DFT results

Calculations on 3-hexyne adsorbed on Si(100)-(2×1), with one Cl on each dimer atom (coverage 0.85 per nm², reacted: C6H10Cl (with Cl from the surface, on Si)) with HSE06-D3//r2SCAN+rVV10 (remark: not checked against measurements; other products may be lower) yield a reactive adsorption energy from the gas (negative if exothermic) of -0.57 eV.
With rev-vdW-DF2//r2SCAN+rVV10, we obtain for F2 adsorbed on hydroxylated monoclinic HfO2(-111) with 2.3 × 10¹⁴ terminal and 2.3 × 10¹⁴ bridging OH per cm² (coverage 0.76 per nm², reacted: split into 2 × F (on Hf), 1 F-F bond opened) (remark: not checked against measurements; other products may be lower) a reactive adsorption energy from the gas (negative if exothermic) of -4.33 eV.